1. (2×1)-reconstructed Si(100) carrying one H on every dimer atom, etch step (*Ge)(*Si)(*SiH)SiF + HF(g) + H2O(g) → (*Ge)(*Si)SiF2 + *SiH2 + H2O(g) (HF breaking the Si-Si dimer bond, with H2O as the proton's relay; Ge in place of one of the site's Si neighbours), surface area of 1.18 nm² per cell: transition-state theory on rev-vdW-DF2//r2SCAN+rVV10 (remark: r2SCAN+rVV10 missed its lab check on barriers) log10 k (k in s⁻¹) at 25 °C, starting from the adsorbed state -5.2, log10 k (k in s⁻¹) at 250 °C, starting from the adsorbed state 1.8, log10 k (k in s⁻¹) at 600 °C, starting from the adsorbed state 5.4
2. H-terminated Ge(110) except at the reaction site, reaction Cl* + H* → HCl(g) (recombinative desorption) at two bonded surface atoms (Ge-Cl and Ge-H), A = 1.36 nm² per surface cell: transition-state theory on HSE06-D3(BJ)//r2SCAN+rVV10 with a ωB97M-V cluster correction (remark: r2SCAN+rVV10 missed its lab check on barriers; the products lie above the transition state) log10 of k in 1/s for the activated step at a temperature of 300 °C -5.7, log10 of k in 1/s for the activated step at a temperature of 400 °C -2.9, log10 of k in 1/s for the activated step at a temperature of 500 °C -0.8
3. 2×1-reconstructed clean Si(001), reaction H2O(g) → OH* + H* (dissociative adsorption; OH goes to the Si atom and H to the Ge atom) at the two atoms of one dimer (bare Si and bare Ge), A = 2.36 nm² per surface cell: transition-state theory on HSE06-D3(BJ)//r2SCAN+rVV10 (remark: r2SCAN+rVV10 missed its lab check on barriers) log10 k (s⁻¹) for barrier crossing from the adsorbed state, 800 °C 10.1, log10 k (s⁻¹) for barrier crossing from the adsorbed state, 1000 °C 10.5
4. β-Si3N4(0001), surface coverage 6.0 NH2 nm⁻² and 6.0 NH nm⁻², reaction N-TaCl4* + NH3 → N-TaCl3(NH2)* + HCl (co-reactant's ligand exchange; following N-H* + TaCl5 → N-TaCl4* + HCl; the grafted Ta is bonded to one N of the surface; one surface proton has also moved), A = 1.50 nm² per surface cell: transition-state theory on rev-vdW-DF2//r2SCAN+rVV10 (remark: r2SCAN+rVV10 missed its lab check on barriers; the products lie above the transition state; the saddle may be that of another motion) log10 k (s⁻¹) for barrier crossing from the adsorbed state, 300 °C 2.5, log10 k (s⁻¹) for barrier crossing from the adsorbed state, 400 °C 3.8
5. hydroxylated α-cristobalite SiO2(101) with 4.9 single silanols per nm², reaction O-WF5* + NH3 → O-WF4(NH2)* + HF (co-reactant's ligand exchange; following O-H* + WF6 → O-WF5* + HF; the grafted W is bonded to one O of the surface), A = 1.63 nm² per surface cell: transition-state theory on rev-vdW-DF2//r2SCAN+rVV10 (remark: r2SCAN+rVV10 missed its lab check on barriers; a higher saddle may lie on the way; a lower path may exist; the products lie above the transition state) log10 k (s⁻¹) for barrier crossing from the adsorbed state, 300 °C 4.7, log10 k (s⁻¹) for barrier crossing from the adsorbed state, 400 °C 5.9
6. TiN(111), with a full layer of NH in the places of the next N, reaction N-TiCl3* + NH3 → N-TiCl2(NH2)* + HCl (co-reactant's ligand exchange; following N-H* + TiCl4 → N-TiCl3* + HCl; the grafted Ti is bonded to one N and two NH of the surface), 0.93 nm² cell: transition-state theory on r2SCAN+rVV10 (remark: this method missed its lab check on barriers; a lower path may exist; the products lie above the transition state) log10 k (s⁻¹) for barrier crossing from the adsorbed state, 300 °C 0.0, log10 k (s⁻¹) for barrier crossing from the adsorbed state, 400 °C 1.9
7. clean (110) surface of Mo, reaction SiMe3* → SiMe2* + Me* (further dissociation; following SiMe3(NMe2) → SiMe3* + NMe2*; the grafted Si is bonded to three Mo of the surface), A = 1.12 nm² per surface cell: transition-state theory on r2SCAN+rVV10 (remark: not checked against measurements) log10 of k in 1/s for the activated step at a temperature of 100 °C 6.4, log10 of k in 1/s for the activated step at a temperature of 200 °C 7.7, log10 of k in 1/s for the activated step at a temperature of 300 °C 8.5, log10 of k in 1/s for the activated step at a temperature of 400 °C 9.2
8. clean (-111) facet of monoclinic HfO2, reaction HfCl4 → HfCl3* + Cl* (dissociative adsorption), A = 1.31 nm² per surface cell: transition-state theory on RPBE//r2SCAN+rVV10 (remark: r2SCAN+rVV10 missed its lab check on barriers; a lower path may exist) log10 k (s⁻¹) for barrier crossing from the adsorbed state, 100 °C 4.7, log10 k (s⁻¹) for barrier crossing from the adsorbed state, 200 °C 6.3, log10 k (s⁻¹) for barrier crossing from the adsorbed state, 300 °C 7.4, log10 k (s⁻¹) for barrier crossing from the adsorbed state, 400 °C 8.1